PbF4 (I4_122, no. 98) was studied in PBE, where its formation energy equals -1.80 eV/atom. In the lab, PbF4 (I4/mmm) shows a formation enthalpy of -225.1 kcal/mol (single crystal, 298 K).
Al3SbSe4 (C2/m, no. 12) was studied in r2SCAN+rVV10, where its formation energy equals -0.82 eV/atom.
Within r2SCAN+U, CrTiO4 (Pmn2_1, no. 31) is found to have a formation energy of -2.60 eV/atom.
ZrBr2 (P-3m1, no. 164) was studied in PBE, where its formation energy equals -1.21 eV/atom. Experiment gives ZrBr2 (phase not stated) a formation enthalpy of -410 kJ/mol.
AgVO3 (R32, no. 155) was studied in PBE, where its formation energy equals -1.67 eV/atom.
Na2TiS3 (C2/m, no. 12) was studied in PBE, where its formation energy equals -1.28 eV/atom.
α-ThSi2-type LaSi2 (spin polarisation off) was studied in r2SCAN, where its formation energy equals -0.70 eV/atom. Experiment gives LaSi2 (I41/amd) a formation enthalpy of -44.4 kcal/mol (298 K).
Within r2SCAN, NaBSe2 (C2/m, no. 12) is found to have a formation energy of -0.63 eV/atom.